Calculated properties

Si6C5Ge in Cm | DFT-r2SCAN | mean density of states in a window of roughly ±0.4 eV centred on EF 0.090 states/eV per atom
ZrB2, (11-20) film, about 9 Å thick, with titanium in place of the outermost zirconium | r²SCAN+rVV10 | work function Φ 4.65 eV
beta-W, (111) surface, 5.5 Å thick layer | DFT-r2SCAN (remark: doubtful: it includes the strain energy of another functional's geometry) | specific surface energy 3.85 J m⁻²; vs experiment: W (Im-3m): mean surface energy 2.8 J/m² (solid-vapor surface)
Li2O in R-3m, N-for-O substitution, biaxial ε∥ = +2% on (111), 12.5% N | DFT-PBEsol | total magnetization of the cell 1 Bohr magnetons | maximum local spin moment 0.616 Bohr magnetons
Cd3HgZnSe5 in Cm | DFT-PBE (remark: doubtful: the gap is so narrow that the bands may be inverted) | reciprocal of the direction-averaged inverse hole effective mass 0.093 m_e
SnGeSi in C2/m, (100) surface, film thickness: 6.2 Å, termination: H | HSEsol | ionization energy 5.13 eV
Li4Rh2HgSi in R3m, Ga substituting for Si, 1 in 4 | DFT-PBE | mean density of states in a window of roughly ±0.4 eV centred on EF 0.364 states/eV per atom
α-SnO, sheet, 3 ML | RPBE | EA 3.57 eV; vs experiment: SnO (P4/nmm): electron affinity 3.8 eV (printed film about 4 nm thick, UPS)